{"compound": "cubic CsH (100)/cubic Sc2O3 (100) stack", "method": "r2SCAN+rVV10", "work of separation W_sep [J/m2]": 1.29, "shortest interatomic distance across the interface [Å]": 2.04, "interface dipole potential step ΔV [eV]": -1.42}
{"compound": "fcc Cu (100)/monoclinic Hf2Te (001) stack", "method": "r2SCAN+rVV10", "work of separation W_sep [J/m2]": 1.86, "shortest interatomic distance across the interface [Å]": 2.65, "contact potential across the interface [eV]": 1.18}
{"compound": "hexagonal GaS (0001)/hexagonal MoS2 (0001) stack", "method": "r2SCAN+rVV10", "work of separation W_sep [J/m2]": 0.253, "shortest interatomic distance across the interface [Å]": 3.46, "interface dipole potential step ΔV [eV]": -0.0714}
{"compound": "SnSe2 monolayer contacted by TaS2", "method": "r2SCAN+rVV10", "energy per unit area to separate the interface into unrelaxed slabs [J/m2]": 0.252, "interfacial spacing [Å]": 3.35, "work function Φ of the contact [eV]": 6.13, "vacuum level shift on adding the 2D layer [eV]": -0.169}
{"compound": "HfO2 with an AlSr metal gate", "method": "DFT (r2SCAN)", "remark": "a learned potential made the glass; this method failed a lab check: effective work function on HfO₂", "eWF [eV]": 3.30}
{"compound": "rhombohedral AgScO2 (01-12)/cubic SrTiO3 (110) stack", "method": "r2SCAN+rVV10", "work of separation W_sep [J/m2]": 1.21, "shortest interatomic distance across the interface [Å]": 1.86, "interface dipole potential step ΔV [eV]": -0.352}
{"compound": "cubic LaZn (110)/hexagonal AlN (11-20) stack", "method": "r2SCAN+rVV10", "remark": "this method failed a lab check: work of separation", "work of separation W_sep [J/m2]": 1.74}
{"compound": "tetragonal V3B2 (110)/cubic Lu2O3 (110) stack", "method": "r2SCAN+rVV10", "shortest interatomic distance across the interface [Å]": 1.99, "interface dipole potential step ΔV [eV]": 3.32}
{"compound": "Al2Ca2O5/GaN heterojunction", "method": "r2SCAN with hybrid band edges", "remark": "a learned potential made the glass; this method failed a lab check: barrier for electrons", "conduction-edge offset (barrier for electrons) [eV]": 1.85}
{"compound": "rhombohedral LiPb (10-11)/rock-salt LiF (100) stack", "method": "r2SCAN+rVV10", "shortest interatomic distance across the interface [Å]": 3.28, "interface dipole potential step ΔV [eV]": 0.371}
{"compound": "Fm-3m BaF2(111) on R-3m YOF(0001)", "method": "r2SCAN+rVV10", "work of separation W_sep [J/m2]": 0.528, "shortest interatomic distance across the interface [Å]": 2.22, "interface dipole potential step ΔV [eV]": -0.637}
{"compound": "LaPtAlO", "space_group": "P4/nmm", "method": "DFT (PBEsol)", "modulus of rigidity (G) [GPa]": 40, "Young's modulus [GPa]": 103}